{"compound": "Cu2O(111) (clean surface)", "system": "C atom (bonded to H and 2 C; one of 5 alike) of intact adsorbed aniline, adsorption density 0.81 nm⁻²", "method": "HSE06 ΔSCF on r2SCAN+rVV10 geometries", "remark": "not checked against measurements; another termination may be more stable; the surface is metastable, as it has a lower form; includes a rearrangement of the slab; less sure, as electrons probably drifted into a level that the hole pulls down", "C 1s XPS chemical shift vs. C bonded to H and 2 C in gaseous aniline, mean of 5 such atoms [eV]": 0.07}
{"compound": "clean Si(100)-p(2×2) with buckled dimers", "system": "C atom (bonded to 3 H and C; one of 9 alike) of intact adsorbed Ta(NtBu)(NEt2)3, adsorption density 0.42 nm⁻²", "method": "HSE06 ΔSCF on r2SCAN+rVV10 geometries", "remark": "not checked against measurements; at best metastable, as a reacted form is lower", "core-level C 1s binding-energy shift (relative to C bonded to 3 H and C in gaseous Ta(NtBu)(NEt2)3, a mean over 9 such atoms) [eV]": 0.30}
{"compound": "β-Si3N4(0001) surface with 6.0 NH2 and 6.0 NH groups per nm²", "system": "C atom (in C5CrO5; bonded to O and Cr; one of 5 alike) of the adsorbed product of the step Cr(CO)6 → Cr(CO)5* + CO, adsorption density 0.67 nm⁻²", "method": "r2SCAN ΔSCF on r2SCAN+rVV10 geometries", "remark": "not checked against measurements; the product may have lower forms; less sure, as electrons probably drifted into a level that the hole pulls down", "C 1s binding energy shift relative to C bonded to O and Cr in gas-phase Cr(CO)6 [eV]": -2.71, "ΔE_FS(C 1s) relative to C bonded to O and Cr in gas-phase Cr(CO)6 [eV]": -1.06}
{"compound": "clean (0001)-oriented α-Al2O3 surface", "system": "C atom (bonded to 3 H and N; one of 4 alike) of intact adsorbed Zr(NEtMe)4, adsorption density 0.73 nm⁻²", "method": "HSE06 ΔSCF on r2SCAN+rVV10 geometries", "remark": "not checked against measurements", "ΔE_B(C 1s) referenced to the mean of 4 C atoms bonded to 3 H and N in gas-phase TEMAZ [eV]": -0.28}
{"compound": "O-precovered Ru(0001) (0.25 ML, hcp sites, 2×2)", "system": "C atom (bonded to H and 2 C; one of 5 alike) of intact adsorbed (benzene)(1,3-cyclohexadiene)ruthenium, adsorption density 0.99 nm⁻²", "method": "r2SCAN ΔSCF on r2SCAN+rVV10 geometries", "remark": "not checked against measurements; partly dissociated, with a bond stretched by over 18%; at best metastable, as a reacted form is lower", "core-level C 1s binding-energy shift (relative to C bonded to H, 2 C and Ru in gaseous Ru(C6H6)(chd), a mean over 6 such atoms, after adding the adsorbate-free surface's work function) [eV]": -1.10, "initial-state part of the C 1s shift (relative to C bonded to H, 2 C and Ru in gaseous Ru(C6H6)(chd), a mean over 6 such atoms, after adding the adsorbate-free surface's work function) [eV]": 0.73, "final-state (screening) part of the C 1s shift (relative to C bonded to H, 2 C and Ru in gaseous Ru(C6H6)(chd), a mean over 6 such atoms, after adding the adsorbate-free surface's work function) [eV]": -1.83}
{"compound": "β-Ga2O3 (010) surface without adsorbates", "system": "C atom (bonded to H and 2 C; one of 4 alike) of intact adsorbed HfCp(NMe2)3, adsorption density 0.73 nm⁻²", "method": "r2SCAN ΔSCF on r2SCAN+rVV10 geometries", "remark": "not checked against measurements; the surface is metastable, as it has a lower form; partly dissociated, with a bond stretched by over 18%; a bond of the surface opens", "BE(C 1s) − BE(C 1s of C bonded to H, 2 C and Hf in gaseous HfCp(NMe2)3) [eV]": -0.64, "initial-state part of the C 1s shift (relative to C bonded to H, 2 C and Hf in gaseous HfCp(NMe2)3) [eV]": 0.15, "screening (final-state) part of the C 1s binding-energy shift vs. C bonded to H, 2 C and Hf in gas-phase cyclopentadienyltris(dimethylamido)hafnium [eV]": -0.79}
{"compound": "F-terminated monoclinic HfO2(001) (7.6 bridging F/nm²)", "system": "C atom (bonded to 2 C and N) of intact adsorbed aniline, adsorption density 0.95 nm⁻²", "method": "r2SCAN ΔSCF on r2SCAN+rVV10 geometries", "remark": "not checked against measurements; one of several forms of this termination; the surface is metastable, as it has a lower form", "C 1s binding energy shift vs. C bound to N and 2 C in gaseous aniline [eV]": 0.04, "initial-state part of the C 1s shift (relative to C bonded to N and 2 C in gaseous aniline) [eV]": 1.12, "final-state (screening) part of the C 1s shift (relative to C bonded to N and 2 C in gaseous aniline) [eV]": -1.08}
{"compound": "clean, distorted cubic TaN(100) surface", "system": "C atom (bonded to 2 O, and to N and 2 Ta of the surface) of intact adsorbed CO2, adsorption density 0.65 nm⁻²", "method": "RPBE ΔSCF on r2SCAN+rVV10 geometries", "remark": "not checked against measurements; the thin slab distorts; the surface is metastable, as it has a lower form; the slab is probably too thin, so it may be 0.4 eV off; a bond of the surface opens", "shift in C 1s core ionisation energy (binding energy plus adsorbate-free surface work function) relative to carbon attached to 2 O in CO2 gas [eV]": -7.05}
{"compound": "clean Ir(111) surface", "system": "C atom (in CH2O; bonded to 2 H and O, and to Ir of the surface) of the adsorbed product of the step OMe* → H2C=O* + H* (earlier: OMe is adsorbed alone), adsorption density 0.98 nm⁻²", "method": "PBEsol ΔSCF on r2SCAN+rVV10 geometries", "remark": "not checked against measurements; the product may have lower forms", "core-level C 1s binding-energy shift (relative to C bonded to 3 H and O in gaseous MeOH, after adding the adsorbate-free surface's work function) [eV]": -2.38}
{"compound": "GaN(0001) with 0.75 ML OH and 0.25 ML H2O together capping every top Ga atom", "system": "C atom (in C5HF6O2, which has no bond to the surface; bonded to 3 F and C; one of 2 alike) of reacted hexafluoroacetylacetone (enol) (split into C5HF6O2 (with no bond to the surface) and H (on O)), adsorption density 0.95 nm⁻²", "method": "PBEsol ΔSCF on r2SCAN+rVV10 geometries", "remark": "not checked against measurements; the slab has an unscreened polarization field; the surface is metastable, as it has a lower form; other products may be lower", "core-level C 1s binding-energy shift relative to C bonded to 3 F and C in gaseous Hhfac, a mean over 2 such atoms [eV]": -1.92}
{"compound": "silylated SiO2 (α-cristobalite, (101) face) with 2.4 –OSi(CH₃)₃ and 2.4 residual OH per nm²", "system": "C atom (in a molecule with no bond to the surface; bonded to 2 H, N and C; one of 4 alike) of intact adsorbed Hf(NEtMe)4, adsorption density 0.61 nm⁻²", "method": "r2SCAN ΔSCF on r2SCAN+rVV10 geometries", "remark": "not checked against measurements; one of several forms of this termination", "C 1s binding energy shift relative to C bonded to 2 H, N and C in gas-phase Hf(NEtMe)4 [eV]": -0.65, "C 1s ΔBE (initial state) relative to C bonded to N, C and 2 H in gaseous tetrakis(ethylmethylamino)hafnium [eV]": -0.12, "C 1s final-state shift ΔE_fs, referenced to C bonded to 2 H, N and C in the free Hf(NEtMe)4 molecule [eV]": -0.53}
{"compound": "clean Ti(0001) surface", "system": "C atom (in C4MoO4; bonded to O and Mo) of reacted Mo(CO)6 (split into C4MoO4 (on Ti), C (on Ti), O (on Ti) and CO (on Ti)), adsorption density 0.84 nm⁻²", "method": "PBEsol ΔSCF on r2SCAN+rVV10 geometries", "remark": "not checked against measurements; other products may be lower", "C 1s core-level shift (work function of the adsorbate-free surface added) with respect to C bound to O and Mo in gaseous molybdenum hexacarbonyl [eV]": -3.42}
{"compound": "clean Cu(111) surface", "system": "C atom (in C5H5; bonded to H and 2 C, and to Cu of the surface; one of 5 alike) of reacted LaCp3 (split into C10H10La (on Cu) and C5H5 (on Cu)), adsorption density 1.14 nm⁻²", "method": "r2SCAN ΔSCF on r2SCAN+rVV10 geometries", "remark": "not checked against measurements; other products may be lower", "core-level C 1s binding-energy shift (relative to C bonded to H, 2 C and La in gaseous LaCp3, after adding the adsorbate-free surface's work function) [eV]": -0.50, "initial-state part of the C 1s shift (relative to C bonded to H, 2 C and La in gaseous LaCp3, after adding the adsorbate-free surface's work function) [eV]": 1.93, "final-state (screening) part of the C 1s shift (relative to C bonded to H, 2 C and La in gaseous LaCp3, after adding the adsorbate-free surface's work function) [eV]": -2.43}
{"compound": "clean Mo(110) surface", "system": "C atom (bonded to 3 H and N; one of 4 alike) of intact adsorbed Zr(NEtMe)4, adsorption density 0.65 nm⁻²", "method": "r2SCAN ΔSCF on r2SCAN+rVV10 geometries", "remark": "not checked against measurements", "core-level C 1s binding-energy shift (relative to C bonded to 3 H and N in gaseous Zr(NEtMe)4, a mean over 4 such atoms, after adding the adsorbate-free surface's work function) [eV]": -0.55, "initial-state part of the C 1s shift (relative to C bonded to 3 H and N in gaseous Zr(NEtMe)4, a mean over 4 such atoms, after adding the adsorbate-free surface's work function) [eV]": 1.77, "final-state (screening) part of the C 1s shift (relative to C bonded to 3 H and N in gaseous Zr(NEtMe)4, a mean over 4 such atoms, after adding the adsorbate-free surface's work function) [eV]": -2.32}
{"compound": "clean Rh(111) surface", "system": "C atom (in C3NiO3; bonded to O and Ni) of the adsorbed product of the step Ni(CO)4 → Ni(CO)3* + CO*, adsorption density 1.01 nm⁻²", "method": "PBEsol ΔSCF on r2SCAN+rVV10 geometries", "remark": "not checked against measurements; the product may have lower forms", "C 1s CLS with the bare substrate's work function added, vs. gaseous Ni(CO)4 (C site bonded to O and Ni) [eV]": -2.81}
{"compound": "MgO with a hydroxylated (111) face carrying bridging OH at an areal density of 13.1 nm⁻²", "system": "C atom (bonded to 3 H and N; C-N 1.45 Å; one of 6 alike) of intact adsorbed Hf(NMe2)4, adsorption density 1.09 nm⁻²", "method": "r2SCAN ΔSCF on r2SCAN+rVV10 geometries", "remark": "not checked against measurements", "C 1s CLS referenced to C bonded to 3 H and N in free Hf(NMe2)4, average of 8 like atoms [eV]": -1.86, "initial-state term of the C 1s BE shift, ref. C bonded to 3 H and N in gaseous Hf(NMe2)4 (average of 8 such atoms) [eV]": -0.89, "ΔBE_final(C 1s) vs. gas-phase TDMAHf, C with 3 H and N neighbours, mean over 8 such atoms [eV]": -0.97}